SiWO5 [C2/c, no. 15], Bi(Si), on 1 of 4 sublattice sites / LDA+U (remark: doubtful: the moment doesn't fit the electron count, so bands are partly filled on this k-mesh) / net spin magnetisation per cell 0.851 Bohr magnetons / largest local magnetic moment (spin contribution) 0.136 Bohr magnetons